First-principles data

## the gas-phase ion-pair formation e⁻ + Nb(O)H(OiPr)2 → NbH(OiPr)2⁺ + O⁻ + e⁻
B2GP-PLYP-D3(BJ)//ωB97X-D3(BJ) results
remark: not checked against measurements
E_th (thermochemical, 0 K): 12.68 eV

## gas-phase dissociative ionization e⁻ + ScH(NEtMe)2 → ScH(NEtMe)⁺ + NEtMe + 2 e⁻
B2GP-PLYP-D3(BJ)//ωB97X-D3(BJ) results
remark: not checked against measurements
E_th (thermochemical, 0 K): 9.43 eV

## gas-phase ion-pair formation e⁻ + Pt(CO)2(NCMe) → Pt(CO)2⁻ + MeCN⁺ + e⁻, NCMe: acetonitrile
PBE0-D3(BJ)//ωB97X-D3(BJ) results
remark: not checked against measurements
E_th (thermochemical, 0 K): 11.27 eV

## the gas-phase dissociative electron attachment e⁻ + MoCl(NCMe)2 → Mo(NCMe)2 + Cl⁻, NCMe: acetonitrile
ωB97M-V//ωB97X-D3(BJ) results
remark: not checked against measurements
E_th (thermochemical, 0 K): 1.03 eV

## gas-phase dissociative electron attachment e⁻ + HfH(NMe2)2 → HfH(NMe2)⁻ + NMe2
PBE0-D3(BJ)//ωB97X-D3(BJ) results
remark: not checked against measurements
E_th (thermochemical, 0 K): 3.77 eV

## the gas-phase dissociative electron attachment e⁻ + GaMe2(iPr-amd) → GaMe(iPr-amd) + CH3⁻, iPr-amd: N,N'-diisopropylacetamidinato
ωB97M-V//ωB97X-D3(BJ) results
remark: not checked against measurements
E_th (thermochemical, 0 K): 3.31 eV

## gas-phase ion-pair formation e⁻ + Ti(MeCp)H3 → Ti(MeCp)H2⁺ (rearranged) + H⁻ + e⁻
CCSD(T)//ωB97X-D3(BJ) results
remark: not checked against measurements; some of this molecule's thresholds have a large triples correction
E_th (thermochemical, 0 K): 8.25 eV

## gas-phase dissociative ionization e⁻ + SeCl(OSiMe3) → Se(OSiMe3)⁺ + Cl + 2 e⁻
B2GP-PLYP-D3(BJ)//ωB97X-D3(BJ) results
remark: not checked against measurements
E_th (thermochemical, 0 K): 10.55 eV

## the gas-phase dissociative electron attachment e⁻ + LaCl3(PMe3) → LaCl3⁻ + PMe3
ωB97M-V//ωB97X-D3(BJ) results
remark: not checked against measurements
E_th (thermochemical, 0 K): -0.13 eV

## the gas-phase ion-pair formation e⁻ + TiCpF2 → TiF2⁺ + Cp⁻ + e⁻
CCSD(T)//ωB97X-D3(BJ) results
remark: not checked against measurements
E_th (thermochemical, 0 K): 10.45 eV

## the gas-phase dissociative electron attachment e⁻ + Te(NEtMe)2 → Te(NEtMe)⁻ + NEtMe
r2SCAN-D4//ωB97X-D3(BJ) results
remark: not checked against measurements
E_th (thermochemical, 0 K): -0.11 eV

## gas-phase dissociative electron attachment e⁻ + YH(NMe2)2 → Y(NMe2)2⁻ + H
ωB97M-V//ωB97X-D3(BJ) results
remark: not checked against measurements
E_th (thermochemical, 0 K): 2.40 eV

## the gas-phase dissociative ionization e⁻ + V(NHMe)4 → V(NHMe)3 + NHMe⁺ (rearranged) + 2 e⁻
B2GP-PLYP-D3(BJ)//ωB97X-D3(BJ) results
remark: not checked against measurements
E_th (thermochemical, 0 K): 9.38 eV

## gas-phase dissociative electron attachment e⁻ + PtCl2(PMe3) → PtCl(PMe3) + Cl⁻
ωB97M-V//ωB97X-D3(BJ) results
remark: not checked against measurements; includes a large, rough spin-orbit shift
E_th (thermochemical, 0 K): -0.24 eV

## e + WF5(NiPr2) → F + WF4(NiPr2)+ + 2e (dissociative ionization, gas phase)
ωB97M-V//ωB97X-D3(BJ) results
remark: not checked against measurements
E_th (thermochemical, 0 K): 11.75 eV

## gas-phase ion-pair formation e⁻ + Te(NH2)(NEt2) → Te(NEt2)⁺ + NH2⁻ + e⁻
CCSD(T)//ωB97X-D3(BJ) results
remark: not checked against measurements; a ground state's spin is unsure
E_th (thermochemical, 0 K): 8.68 eV

## gas-phase dissociative electron attachment e⁻ + Co(CO)2(NO)(PMe3) → Co(CO)2(NO)⁻ + PMe3
PBE0-D3(BJ)//ωB97X-D3(BJ) results
remark: not checked against measurements
E_th (thermochemical, 0 K): 0.04 eV

## gas-phase dissociative ionization e⁻ + Me2NNH2 → NMe2⁺ (rearranged) + NH2 + 2 e⁻, parent molecule: 1,1-dimethylhydrazine
r2SCAN-D4//ωB97X-D3(BJ) results
E_th (thermochemical, 0 K): 8.23 eV

## gas-phase dissociative electron attachment e⁻ + Ti(OMe)3(OSiMe3) → Ti(OMe)2(OSiMe3)⁻ + OCH3
ωB97M-V//ωB97X-D3(BJ) results
remark: not checked against measurements
E_th (thermochemical, 0 K): 3.58 eV

## gas-phase ion-pair formation e⁻ + Pt(NH2)(acac) → Pt(NH2)⁺ + acac⁻ + e⁻, acac: acetylacetonato
ωB97M-V//ωB97X-D3(BJ) results
remark: not checked against measurements
E_th (thermochemical, 0 K): 9.06 eV

## the gas-phase dissociative electron attachment e⁻ + Ni(MeCp)H → Ni(MeCp) + H⁻
CCSD(T)//ωB97X-D3(BJ) results
remark: not checked against measurements
E_th (thermochemical, 0 K): 2.10 eV

## gas-phase dissociative electron attachment e⁻ + Hf(NMe2)3(OSiH3) → Hf(NMe2)2(OSiH3)⁻ + NMe2
r2SCAN-D4//ωB97X-D3(BJ) results
remark: not checked against measurements
E_th (thermochemical, 0 K): 3.57 eV

## gas-phase dissociative electron attachment e⁻ + SiMe3(hfac) → SiMe3⁻ + hfac, hfac: hexafluoroacetylacetonato
ωB97M-V//ωB97X-D3(BJ) results
remark: not checked against measurements
E_th (thermochemical, 0 K): 3.79 eV

## gas-phase dissociative electron attachment e⁻ + Ni(allyl)(hfac) → Ni(hfac) + allyl⁻, hfac: hexafluoroacetylacetonato
ωB97M-V//ωB97X-D3(BJ) results
remark: not checked against measurements
E_th (thermochemical, 0 K): 1.94 eV

## gas-phase dissociative ionization e⁻ + Hf(NMe2)3(NEtMe) → Hf(NMe2)2(NEtMe) + NMe2⁺ (rearranged) + 2 e⁻
r2SCAN-D4//ωB97X-D3(BJ) results
remark: not checked against measurements
E_th (thermochemical, 0 K): 9.86 eV

## gas-phase dissociative electron attachment e⁻ + Mo(CO)5(NMe3) → Mo(CO)5⁻ + NMe3
B2GP-PLYP-D3(BJ)//ωB97X-D3(BJ) results
remark: not checked against measurements
E_th (thermochemical, 0 K): -0.44 eV

## gas-phase dissociative ionization Ru(CO)4(py) + e⁻ → Ru(CO)4⁺ + C5H5N + 2 e⁻, py: pyridine
B2GP-PLYP-D3(BJ)//ωB97X-D3(BJ) results
remark: not checked against measurements
E_th (thermochemical, 0 K): 8.96 eV

## gas-phase dissociative electron attachment e⁻ + La(SiMe3)Cl2 → LaCl2 + SiMe3⁻
PBE0-D3(BJ)//ωB97X-D3(BJ) results
remark: not checked against measurements
E_th (thermochemical, 0 K): 1.54 eV

## electron-impact dissociative attachment of MgCl(NiPr2) gas forming Mg(NiPr2) and Cl⁻
B2GP-PLYP-D3(BJ)//ωB97X-D3(BJ) results
remark: not checked against measurements
E_th (thermochemical, 0 K): 1.39 eV

## gas-phase dissociative ionization e⁻ + TiH(vinyl)3 → Ti(vinyl)3 + H⁺ + 2 e⁻
PBE0-D3(BJ)//ωB97X-D3(BJ) results
remark: not checked against measurements
E_th (thermochemical, 0 K): 16.02 eV

## gas-phase dissociative electron attachment e⁻ + W(CO)4(thf) → W(CO)3(thf)⁻ + CO, thf: tetrahydrofuran
B2GP-PLYP-D3(BJ)//ωB97X-D3(BJ) results
remark: not checked against measurements
E_th (thermochemical, 0 K): 1.06 eV

## gas-phase dissociative ionization e⁻ + TeCl(NEt2) → TeCl⁺ + NEt2 + 2 e⁻
CCSD(T)//ωB97X-D3(BJ) results
remark: not checked against measurements
E_th (thermochemical, 0 K): 10.87 eV